Formula; Case; Functional; Remark; Result
H adsorbed on clean Mo(110), coverage 10.7 nm⁻²; reaction H(g) → H(surface), surface area of 0.84 nm² per cell; r²SCAN+rVV10; this method missed its lab check; average reaction energy from zero to this coverage -3.16 eV
Si(110):H with one H on every top-layer Si atom, after uptake of 1.6 HF per nm²; reaction HF(g) → HF(surface, split or whole), surface area of 1.25 nm² per cell; RPBE//r²SCAN+rVV10; "r2SCAN+rVV10 missed its lab check on metals; a rebuilt layer, which a real surface needn't reach"; "average reaction energy from zero to this coverage -0.63 eV; mean differential reaction energy over the coverage step from 0.8 per nm² to this coverage -0.86 eV"
Br adsorbed on clean Pt(111), coverage 3.7 nm⁻²; reaction HBr(g) → Br(surface) + 1/2 H2(g), surface area of 0.80 nm² per cell; rev-vdW-DF2//r²SCAN+rVV10; "r2SCAN+rVV10 missed its lab check; r2SCAN+rVV10's magnetism here may be an artefact"; average reaction energy from zero to this coverage -1.01 eV
NiAl(110) + 17.3 N/nm² (adsorbed on the bare surface); reaction NH3(g) → N(surface) + 3/2 H2(g), surface area of 0.92 nm² per cell; rev-vdW-DF2//r²SCAN+rVV10; "r2SCAN+rVV10 missed its lab check; a rebuilt layer, which a real surface needn't reach"; average reaction energy from zero to this coverage 0.37 eV
hydroxylated low-quartz SiO2(0001) with 9.7 × 10^14 cm⁻² geminal silanols, after adsorbing 2.8 × 10^14 cm⁻² HCl; reaction HCl(g) → HCl(surface, split or whole), surface area of 1.44 nm² per cell; RPBE//r²SCAN+rVV10; not checked against measurements; "average reaction energy from zero to this coverage -0.01 eV; mean differential reaction energy over the coverage step from 1.4 per nm² to this coverage -0.01 eV"
rearranged form of fluorinated β-Ga2O3(010), with terminal F and bridging F, after replacing 4.4 O per nm² by 2 F each; reaction O(surface) + 2 HF(g) → 2 F(surface) + H2O(g), surface area of 1.37 nm² per cell; rev-vdW-DF2//r²SCAN+rVV10; "not checked against measurements; a rebuilt layer, which a real surface needn't reach"; "average reaction energy from zero to this coverage -0.81 eV; mean differential reaction energy over the coverage step from 2.9 per nm² to this coverage -0.68 eV"
initially bare AlN(10-10), after adsorbing 19.4 F per nm²; reaction HF(g) → F(surface) + 1/2 H2(g), 0.93 nm² cell; rev-vdW-DF2//r²SCAN+rVV10; "not checked against measurements; a rebuilt layer, which a real surface needn't reach"; average reaction energy from zero to this coverage -1.00 eV
initially clean amorphous HfO2 with 0.8 O atoms per nm² replaced by S; reaction O(surface) + H2S(g) → S(surface) + H2O(g), surface area of 1.20 nm² per cell; HSE06//r²SCAN+rVV10; "not checked against measurements; one patch of a glass that a learned potential made"; average reaction energy from zero to this coverage -0.45 eV
rearranged form of hydroxylated hexagonal La2O3(0001), with OH, after replacing 0.8 OH per nm² by Cl; reaction OH(surface) + HCl(g) → Cl(surface) + H2O(g), 1.20 nm² cell; HSE06//r²SCAN+rVV10; not checked against measurements; average reaction energy from zero to this coverage -1.39 eV
initially bare Cu(111), after adsorbing 4.6 Cl per nm²; reaction 1/2 Cl2(g) → Cl(surface), 0.66 nm² cell; r²SCAN+rVV10; this method missed its lab check; "average reaction energy from zero to this coverage -2.33 eV; mean differential reaction energy over the coverage step from 1.5 per nm² to this coverage -2.35 eV"
S adsorbed on clean Ru(0001), coverage 11.9 nm⁻²; reaction 1/2 S2(g) → S(surface), surface area of 0.76 nm² per cell; RPBE//r²SCAN+rVV10; "r2SCAN+rVV10 missed its lab check; a rebuilt layer, which a real surface needn't reach"; "average reaction energy from zero to this coverage -1.74 eV; mean differential reaction energy over the coverage step from 7.9 per nm² to this coverage -0.40 eV"
Cl adsorbed on clean Ni(111), coverage 14.4 nm⁻²; reaction HCl(g) → Cl(surface) + 1/2 H2(g), surface area of 0.62 nm² per cell; RPBE//r²SCAN+rVV10; "r2SCAN+rVV10 missed its lab check; a rebuilt layer, which a real surface needn't reach; its electronic state is in doubt"; average reaction energy from zero to this coverage 0.05 eV
initially bare GaN(10-10), after adsorbing 2.0 F per nm²; reaction 1/2 F2(g) → F(surface), 0.99 nm² cell; r²SCAN+rVV10; not checked against measurements; average reaction energy from zero to this coverage -3.08 eV
initially bare (110)-oriented rutile TiO2 after replacement of 1.7 × 10¹⁴ O atoms/cm² with 2 Cl per atom removed; reaction O(surface) + Cl2(g) → 2 Cl(surface) + 1/2 O2(g), surface area of 1.15 nm² per cell; r²SCAN+rVV10; "not checked against measurements; a rebuilt layer, which a real surface needn't reach; sensitive to the slab's thickness"; average reaction energy from zero to this coverage -0.71 eV
HF/hydroxylated Y2O3(111) (bixbyite, 1.0 HF per nm² adsorbed on a surface with 3.1 bridging OH per nm²); reaction HF(g) → HF(surface, split or whole), surface area of 1.94 nm² per cell; r²SCAN+rVV10; not checked against measurements; "average reaction energy from zero to this coverage -2.42 eV; mean differential reaction energy over the coverage step from 0.5 per nm² to this coverage -2.40 eV"
S adsorbed on clean Ir(111), coverage 3.9 nm⁻²; reaction S(g) → S(surface), surface area of 0.76 nm² per cell; r²SCAN+rVV10; this method missed its lab check; average reaction energy from zero to this coverage -5.69 eV